Simulation summary

monoclinic hafnium oxide, Sc_Hf–Vac_O complex, charge +1, on the O site with 3 Hf at 2.04 to 2.14 Å / r²SCAN (remark: such values missed their lab check) / initial-state O 1s BE shift vs. pristine bulk (one atom at 3.1 Å from the defect center, lower-valued of 2 distinct environments there): 0.07 eV / O 1s BE shift vs. defect-free bulk in the initial-state approximation (single atom 3.1 Å from the defect centre, higher-valued of 2 environments at this distance): 0.23 eV / initial-state O 1s BE shift vs. pristine bulk (one atom at 3.2 Å from the defect center, lower-valued of 2 distinct environments there): 0.40 eV / O 1s BE shift vs. defect-free bulk in the initial-state approximation (single atom 3.2 Å from the defect centre, higher-valued of 2 environments at this distance): 0.76 eV / initial-state O 1s core-level binding energy shift relative to the pristine crystal for an atom 3.3 Å from the defect center: 0.22 eV / initial-state O 1s core-level binding energy shift relative to the pristine crystal for an atom 4.2 Å from the defect center: 0.19 eV
hexagonal lanthanum oxide (P-3m1, No. 164), Hf_La–O_i complex, charge +1, on the O site with 6 La at 2.73 Å / r²SCAN (remark: such values missed their lab check) / initial-state O 1s core-level binding energy shift relative to the pristine crystal for an atom 3.1 Å from the defect center: 0.34 eV / initial-state O 1s core-level binding energy shift relative to the pristine crystal for an atom 3.5 Å from the defect center: 0.06 eV / initial-state O 1s core-level binding energy shift relative to the pristine crystal for an atom 3.6 Å from the defect center: -0.06 eV / initial-state O 1s core-level binding energy shift relative to the pristine crystal for an atom 3.8 Å from the defect center: 0.12 eV / initial-state O 1s core-level binding energy shift relative to the pristine crystal for an atom 3.9 Å from the defect center: 0.12 eV
monoclinic gallium oxide, Be_Ga–H_i complex, charge 0, on the Ga site with 4 O at 1.84 to 1.87 Å / r²SCAN (remark: such values missed their lab check) / initial-state O 1s core-level binding energy shift relative to the pristine crystal for an atom 1.1 Å from the defect center: 1.14 eV / initial-state O 1s core-level binding energy shift relative to the pristine crystal for an atom 1.9 Å from the defect center: -0.57 eV / O 1s ΔBE (initial state, defective minus perfect crystal, 2-atom average at 2.3 Å from the defect center): -0.57 eV / O 1s ΔBE (initial state, defective minus perfect crystal, 2-atom average at 2.7 Å from the defect center): 0.09 eV / O 1s ΔBE (initial state, defective minus perfect crystal, 2-atom average at 3.6 Å from the defect center): 0.12 eV / initial-state O 1s core-level binding energy shift relative to the pristine crystal for an atom 3.8 Å from the defect center: 0.23 eV
cubic Y2O3 (Ia-3), Ca on Y's site next to Ge on Y's site, charge 0, on the Y site with 6 O at 2.25 to 2.33 Å / r²SCAN (remark: such values missed their lab check) / initial-state O 1s core-level binding energy shift relative to the pristine crystal for an atom 3.3 Å from the defect center: -0.43 eV / initial-state O 1s core-level binding energy shift relative to the pristine crystal for an atom 3.6 Å from the defect center: -0.43 eV / initial-state O 1s core-level binding energy shift relative to the pristine crystal for an atom 3.7 Å from the defect center: 1.06 eV / initial-state O 1s core-level binding energy shift relative to the pristine crystal for an atom 4.0 Å from the defect center: -0.34 eV / initial-state O 1s core-level binding energy shift relative to the pristine crystal for an atom 4.3 Å from the defect center: -0.26 eV